First-principles data

hexagonal La2O3 (P-3m1, #164), +0.8% (0001) biaxial strain by r2SCAN (remark: doubtful) -> direction-averaged hole mass m_h (harmonic mean) 1.866 m_0
ZnScAlO4 (R3m, #160) by PBEsol -> direction-averaged hole mass m_h (harmonic mean) 1.058 m_0
ordered In0.75Ga0.25P (Cm, #8), +0.75% (001) biaxial strain by r2SCAN -> direction-averaged hole mass m_h (harmonic mean) 0.194 m_0
ordered Sn0.75Si0.25O2 (C2/m, #12) by PBEsol -> direction-averaged hole mass m_h (harmonic mean) 1.480 m_0
La2YLuO6 (Pm) by PBE (remark: doubtful) -> direction-averaged hole mass m_h (harmonic mean) 2.422 m_0
Ga3Sc2AlPN5 (P3, #143), +1.5% (11-20) biaxial strain by PBEsol -> direction-averaged hole mass m_h (harmonic mean) 0.504 m_0, strain energy per atom 4.658 meV/atom, average in-plane stress (σ_xx + σ_yy)/2 (tensile > 0) 3.831 GPa
Sr3AlAs3 (Cmce, #64), uniaxial strain ∥ [100]: -4.5%, transverse dimensions constant by PBE -> direction-averaged hole mass m_h (harmonic mean) 0.443 m_0, strain energy per atom 16.54 meV/atom, longitudinal stress in uniaxial tension (+) or compression (−) -4.257 GPa
ZnSiN2 (P3m1, #156) by rVV10 -> direction-averaged hole mass m_h (harmonic mean) 0.592 m_0
corundum-type Mg4Ta2O9 by r2SCAN (remark: doubtful) -> direction-averaged hole mass m_h (harmonic mean) 2.757 m_0
CsCuO (I4/mmm) by PBEsol (remark: doubtful) -> direction-averaged hole mass m_h (harmonic mean) 3.233 m_0
GeTi3O8 (R3m, #160), +2.4% (0001) biaxial strain by PBEsol (remark: doubtful) -> direction-averaged hole mass m_h (harmonic mean) 1.542 m_0
ordered GeS1.5Se0.5, nanosheet, constrained to the Sn2S3Se lattice by r2SCAN -> direction-averaged hole mass m_h (harmonic mean) 0.550 m_0
Cd3ZnS2Se2 (Pm, #6), uniaxial strain ∥ [010]: +1.5%, transverse dimensions constant by PBE -> direction-averaged hole mass m_h (harmonic mean) 0.242 m_0, strain energy per atom 0.982 meV/atom, longitudinal stress in uniaxial tension (+) or compression (−) 1.054 GPa
In3Ga2AlP6 (C2) by PBEsol -> direction-averaged hole mass m_h (harmonic mean) 0.194 m_0
YSc2Al2N5 (Immm, #71) by rev-vdW-DF2 -> direction-averaged hole mass m_h (harmonic mean) 0.400 m_0
LiAlTe2 (R3m) by LAK -> direction-averaged hole mass m_h (harmonic mean) 0.604 m_0
Li2TiWO6 (P4/m, #83) by AM05 (remark: doubtful) -> direction-averaged hole mass m_h (harmonic mean) 1.779 m_0
Li3BiO4 (Pmn21, #31) by PBEsol -> direction-averaged hole mass m_h (harmonic mean) 1.062 m_0
Pb2Hg2S3Se (R3m) by PBE -> direction-averaged hole mass m_h (harmonic mean) 0.682 m_0
MgSn5O6 (P4mm, #99), +1.5% (001) biaxial strain, out-of-plane dimension fixed by vdW-DF-cx -> direction-averaged hole mass m_h (harmonic mean) 1.734 m_0
PbZnZr2O6 (P4/mmm, #123) by PBEsol (remark: doubtful: the gap is so narrow that the bands may be inverted) -> direction-averaged hole mass m_h (harmonic mean) 1.679 m_0
K2MgZnH6 (Fm-3m, #225) by PBEsol (remark: doubtful: the gap is so narrow that the bands may be inverted) -> direction-averaged hole mass m_h (harmonic mean) 0.439 m_0
LiCoF4 (P21/c, #14), -2% [100] uniaxial strain by PBE (remark: not the ground state; doubtful: the gap is so narrow that the bands may be inverted) -> direction-averaged hole mass m_h (harmonic mean) 6.967 m_0
HfZr2O6 (C2, #5) by PBEsol (remark: doubtful) -> direction-averaged hole mass m_h (harmonic mean) 2.113 m_0
SnS2 (I-42d, #122) by revPBE -> direction-averaged hole mass m_h (harmonic mean) 0.509 m_0
BaSrTi2O6 (Amm2, #38), +1.5% [001] uniaxial strain by PBE (remark: doubtful) -> direction-averaged hole mass m_h (harmonic mean) 1.259 m_0
Al2SbAs (P-4m2) by PBE -> direction-averaged hole mass m_h (harmonic mean) 0.177 m_0, G_VRH 33.40 GPa, aggregate Young's modulus Y (VRH) 83.83 GPa, second-order elastic constant C11 107.6 GPa, second-order elastic constant C12 21.96 GPa
YGaAlN3 (Cm, #8), uniaxial strain ∥ [100]: +3%, transverse dimensions constant by PBEsol (remark: doubtful) -> direction-averaged hole mass m_h (harmonic mean) 1.318 m_0
4H-SiC (P63mc), -1% biaxial strain in the (10-10) plane by PBE -> direction-averaged hole mass m_h (harmonic mean) 0.637 m_0 [expt.: unstrained SiC (4H, P63mc): hole mass 1 m_e (300 K)]
NbOCl3 (P42/mnm, #136), under 1.5 GPa by r2SCAN+D3(BJ) -> direction-averaged hole mass m_h (harmonic mean) 1.499 m_0
Al3PAs2 (P3m1, #156), +0.5% (11-20) biaxial strain by PBEsol -> direction-averaged hole mass m_h (harmonic mean) 0.280 m_0
w-AlN, -1% (10-10) biaxial strain by PW91 -> direction-averaged hole mass m_h (harmonic mean) 0.667 m_0, strain energy per atom 2.761 meV/atom, average in-plane stress (σ_xx + σ_yy)/2 (tensile > 0) -4.038 GPa